DFT results

According to DFT-PBEsol, substitutional palladium in cubic diamond (carbon) (in the q = +2 charge state) (remark: from a small supercell, whose images affect the defect strongly) has an interatomic separation r(Pd-C) for the 4 C atoms closest to Pd of 1.84 angstrom and a Pd–C stretching force constant for the 4 nearest C neighbors of 25.5 eV/Å².